Relaxed structures from a DFT study of these cases:
- bulk polar (Pca21) HfO2; stress-free
- bulk bcc W; stress-free
- a shorted capacitor of polar (Pca21) HfO2 (001) between W(110) electrodes; 10 cation planes thick, bcc W strained to fit the film, abrupt single-domain model

They can include metastable forms, forms that only their symmetry keeps from distorting, and reference structures, such as a clean host or a free molecule. Many lattices were held, and may come from another functional. Learned potentials proposed many of the starting structures, and made any amorphous part.

A periodic stack of film and electrode (60 Hf, 120 O and 55 W atoms), relaxed in r2SCAN+rVV10 with its third lattice vector free:
235
Lattice="5.2214 0 0 0 15.0354 0 -1.2646 4.0562 36.7508" pbc="T T T"
Hf 5.039 4.987 0.04
O 0.739 1.602 0.539
O 3.325 5.958 0.625
O 3.322 10.98 0.636
O 0.728 11.592 0.715
O 3.392 0.96 0.75
O 0.786 6.576 0.764
O 1.388 3.945 1.076
O 3.95 8.544 1.11
O 1.348 9.036 1.128
O 3.943 13.548 1.149
O 1.335 14.059 1.149
O 3.983 3.577 1.173
Hf 0.143 2.558 2.415
Hf 2.728 4.959 2.434
Hf 0.141 7.642 2.45
Hf 2.744 9.977 2.42
Hf 0.14 12.625 2.449
Hf 2.76 14.926 2.472
O 1.897 1.616 3.104
O 4.488 5.923 3.108
O 4.501 10.93 3.134
O 4.515 0.893 3.158
O 1.881 6.638 3.172
O 1.899 11.661 3.153
O 1.172 3.961 3.635
O 3.789 3.574 3.667
O 3.797 8.592 3.67
O 1.197 9.003 3.678
O 3.819 13.579 3.705
O 1.203 14 3.699
Hf 2.412 2.604 4.943
Hf 5.015 4.939 4.938
Hf 2.407 7.628 4.965
Hf 5.015 9.953 4.961
Hf 2.406 12.627 4.981
Hf 5.023 14.953 4.983
O 3.259 0.895 5.632
O 0.656 1.636 5.626
O 3.268 5.912 5.626
O 0.648 6.649 5.629
O 3.263 10.921 5.644
O 0.647 11.662 5.643
O 3.963 3.563 6.192
O 1.353 3.983 6.179
O 3.96 8.577 6.205
O 1.346 8.998 6.207
O 3.956 13.586 6.225
O 1.347 14.005 6.224
Hf 0.144 2.611 7.465
Hf 2.755 4.935 7.463
Hf 0.142 7.619 7.474
Hf 2.753 9.945 7.482
Hf 0.142 12.632 7.492
Hf 2.755 14.959 7.487
O 1.902 1.641 8.138
O 4.511 5.904 8.137
O 1.904 6.651 8.133
O 1.903 11.664 8.15
O 4.517 15.93 8.14
O 4.512 10.917 8.15
O 3.816 3.561 8.716
O 1.205 3.983 8.712
O 3.816 8.573 8.726
O 1.204 8.993 8.726
O 3.817 13.588 8.739
O 1.207 14.007 8.739
Hf 2.41 2.609 9.986
Hf -0.202 4.933 9.984
Hf 2.409 7.619 9.989
Hf -0.201 9.945 9.996
Hf 2.409 12.634 10.003
Hf -0.202 14.958 10
O 3.259 5.9 10.647
O 0.647 6.652 10.647
O 0.65 1.641 10.651
O 3.26 10.915 10.658
O 0.649 11.664 10.663
O 3.258 15.926 10.656
O 3.958 3.559 11.237
O 1.346 3.981 11.234
O 3.956 8.572 11.242
O 1.348 8.992 11.242
O 3.957 13.585 11.255
O 1.345 14.007 11.256
Hf 0.144 2.605 12.504
Hf 2.754 4.93 12.501
Hf 0.144 7.62 12.503
Hf 2.754 9.948 12.509
Hf 0.148 12.635 12.519
Hf 2.759 14.955 12.518
O 1.909 1.642 13.161
O 4.516 5.898 13.158
O 1.908 6.653 13.156
O 4.519 10.913 13.167
O 1.908 11.668 13.177
O 4.521 15.919 13.17
O 3.817 3.557 13.754
O 1.208 3.98 13.752
O 3.82 8.573 13.757
O 1.207 8.994 13.755
O 3.824 13.581 13.776
O 1.214 14.008 13.78
Hf 2.407 2.6 15.019
Hf -0.204 4.927 15.012
Hf 2.409 7.62 15.011
Hf -0.2 9.952 15.02
Hf 2.408 12.638 15.041
Hf -0.205 14.95 15.039
O 3.251 5.893 15.664
O 0.638 6.659 15.655
O 3.25 10.905 15.668
O 0.642 11.676 15.684
O 3.247 15.907 15.674
O 0.636 16.685 15.658
O 3.954 3.552 16.269
O 1.338 3.982 16.268
O 3.951 8.572 16.27
O 1.346 8.996 16.266
O 3.952 13.573 16.301
O 1.34 14.012 16.314
Hf 0.148 2.594 17.528
Hf 2.758 4.92 17.517
Hf 0.144 7.616 17.508
Hf 2.758 9.951 17.528
Hf 0.162 12.634 17.56
Hf 2.775 14.961 17.558
O 1.909 6.657 18.144
O 4.554 10.873 18.139
O 4.566 15.872 18.14
O 1.945 16.719 18.124
O 4.524 5.886 18.152
O 1.945 11.698 18.167
O 3.824 3.542 18.784
O 1.212 3.998 18.789
O 3.83 8.549 18.796
O 1.222 8.99 18.773
O 3.858 13.558 18.829
O 1.249 14.027 18.864
Hf 2.371 2.642 20.026
Hf -0.231 4.939 20.024
Hf 2.39 7.565 20.008
Hf -0.207 9.913 20.003
Hf 2.413 12.649 20.07
Hf -0.203 14.961 20.069
O 3.205 15.899 20.524
O 0.606 16.731 20.53
O 3.192 5.83 20.609
O 3.262 10.883 20.585
O 0.631 11.686 20.584
O 0.596 6.657 20.652
O 3.914 3.523 21.329
O 1.325 8.898 21.292
O 1.248 4.044 21.351
O 3.888 8.593 21.357
O 3.898 13.643 21.361
O 1.298 13.953 21.496
Hf 0.151 2.623 22.515
Hf 0.094 7.666 22.536
Hf 2.679 9.934 22.5
Hf 0.019 12.507 22.494
Hf 2.756 15.113 22.475
Hf 2.791 4.781 22.572
O -0.506 15.77 22.834
O 2.088 17 22.798
O 0.787 10.68 22.946
O 4.113 6.177 23.024
O 3.343 11.782 22.986
O 1.484 6.279 23.383
W -0.343 15.75 24.918
W 2.12 17.245 24.899
W 0.737 10.342 24.957
W 3.197 11.771 25
W -0.797 3.543 25.096
W 1.525 4.896 25.09
W 4.05 6.289 25.084
W 1.329 7.648 25.082
W 3.646 9.002 25.119
W 2.588 14.446 25.232
W 0.276 13.118 25.268
W 0.696 17.862 27.226
W 3.056 4.215 27.257
W 0.237 5.602 27.283
W 2.612 6.953 27.29
W -0.213 8.33 27.289
W 2.153 9.702 27.273
W -0.7 11.041 27.307
W 1.672 12.379 27.332
W 4.03 13.788 27.321
W 1.183 15.2 27.29
W 3.552 16.533 27.25
W -0.717 3.548 29.461
W 1.644 4.898 29.488
W 4.032 6.266 29.51
W 1.199 7.636 29.501
W 3.571 8.998 29.502
W 0.717 10.36 29.521
W 3.096 11.732 29.527
W 0.245 13.102 29.515
W 2.602 14.476 29.504
W -0.252 15.845 29.477
W 2.127 17.22 29.465
W 3.065 4.22 31.708
W 0.23 5.596 31.723
W 2.598 6.918 31.747
W -0.251 8.297 31.716
W 2.126 9.665 31.726
W 1.164 15.15 31.694
W 3.561 16.528 31.667
W 0.702 17.882 31.675
W -0.707 11.071 31.751
W 1.655 12.425 31.756
W 4.018 13.791 31.759
W 0.806 10.317 33.808
W 2.094 17.114 33.79
W -0.666 18.609 33.778
W 3.614 9.011 33.862
W 2.563 14.561 33.851
W 1.668 4.819 33.979
W 3.944 6.111 33.992
W 1.143 7.497 33.957
W 3.076 11.631 34.02
W 0.209 13.223 33.954
W -0.329 15.839 33.967
O 0.046 8.941 35.217
O 2.033 13.176 35.339
O 2.837 7.716 35.352
O -0.616 17.419 35.49
O 1.955 18.29 35.51
O -0.714 12.358 35.576
Hf 3.716 18.989 36.642
Hf 1.242 6.582 36.731
Hf 1.119 11.675 36.659
Hf 3.739 14.039 36.684
Hf 1.092 16.699 36.678
